First-principles data

DFT-r2SCAN run on cubic RhInBa2O6 (space group Fm-3m, cubic) finished: site moments (Rh) = 0.89 μB, site moments (O) = 0.14 μB
r2SCAN+rVV10 run on C15H12AgF3N4O3S (space group P-1) finished: electron density of states mass = 5.3 m_e, effective density of conduction states at 300 K = 3.1e+20 per cm³, distance to the next conduction band = 0.04 eV, hole mass = 9.1 m_e, hole density of states mass = 12 m_e, effective density of valence states at 300 K = 1e+21 per cm³
r2SCAN+rVV10 run on monoclinic PbRaI4 (space group C2/m, monoclinic) finished: volume = 48.4 Å³ per atom
DFT-r2SCAN run on orthorhombic Al3Co2Y (space group Imma, orthorhombic) finished: volume = 15.9 Å³ per atom
DFT-r2SCAN run on monoclinic Au3Cu2Pt (space group C2/m, monoclinic) finished: permittivity at 633 nm (ε1) = -9.9, permittivity at 633 nm (ε2) = 15
DFT-HSE06 run on RbLi2PaBr8 (space group C2/m) finished: calculated least direct gap = 2.58 eV, calculated band gap with spin-orbit coupling = 2.37 eV, calculated least direct gap with spin-orbit coupling = 2.38 eV
DFT-r2SCAN run on tetragonal SnAlGa14 (space group P4/mmm, tetragonal) finished: mean Bader charge (Ga) = -0.04 e, mean Bader charge (Al) = 0.57 e, mean Bader charge (Sn) = 0.05 e
DFT-r2SCAN run on tetragonal AlCuLaSi2 (space group I-4m2, tetragonal) (remark: metallic, and in good metals electrons carry most of the heat) finished: electronic thermal conductivity by Wiedemann Franz at 300 K = 28 W/(m K), bulk over shear modulus = 2.12, longitudinal sound speed = 5.50 km/s, transverse sound speed = 2.96 km/s, mean sound speed = 3.30 km/s, Debye temperature = 374 K, minimum lattice thermal conductivity = 0.92 W/(m K)